PBEsol ΔSCF on HSE06 geometries run on Al2O3 on Al0.25Ga0.75N(0001), Al atom (bonded to 1 O at 1.77 Å, 1 F at 1.79 Å and 2 N at 1.86 to 1.89 Å; bonded to the added F; 0.6 Å into the Al0.25Ga0.75N from the interface at the Ga face (0001) of Al0.25Ga0.75N) at an N vacancy with added F (charge 0; 0.6 Å into the Al0.25Ga0.75N from the interface at the Ga face (0001) of Al0.25Ga0.75N) in a stack (remark: atoms' shifts narrowly missed their lab check; one small model of the interface; the glass has partly ordered; the frozen core made Al's shifts 12% off in test molecules) finished: Al 2p CLS vs. the mean BE in the defect-free Al0.25Ga0.75N interior = 0.98 eV, initial-state contribution to the Al 2p core-level shift relative to the mean line position inside defect-free Al0.25Ga0.75N = 0.69 eV, screening contribution to the Al 2p core-level shift, referenced to the average inside the Al0.25Ga0.75N without the defect = 0.29 eV
DD-PBE0 on HSE06 geometries run on rutile titanium(IV) oxide, substitutional Cr impurity at the Ti site (CrTi), charge 0, spin 1, about C2 symmetry, nucleus: Ti with 6 O at 1.90 to 2.01 Å, 2.93 Å from the atom with the most spin, mean of 2 alike finished: spin-up minus spin-down electron count in the atom's Voronoi cell = 0.009 electrons
DFT (r2SCAN) run on Ti2AlC [P63/mmc], F trapped at a vacancy of C (remark: not checked against measurements) finished: base-10 logarithm of the number of vacancies per host atom needed to bind half of the fluorine atoms at 100 °C = -19.3, base-10 logarithm of the number of vacancies per host atom needed to bind half of the fluorine atoms at 400 °C = -10.7, base-10 logarithm of the number of vacancies per host atom needed to bind half of the fluorine atoms at 800 °C = -6.7
r²SCAN+rVV10 run on clean Al(100) surface after uptake of 6.3 Br atoms/nm², A = 1.27 nm² per surface cell (remark: a rebuilt layer, which a real surface needn't reach) finished: mean Bader charge on the unmodified surface, lifted Al bonded to 1 added Br = 0.00 e, ⟨d_Al–Al⟩ of intact back bonds prior to surface modification (lifted surface Al bearing 1 added Br) = 2.820 angstrom, mean interatomic distance r(Al–Al) in the intact back bonds once the surface is modified, for a lifted surface Al with 1 added Br attached = 2.707 angstrom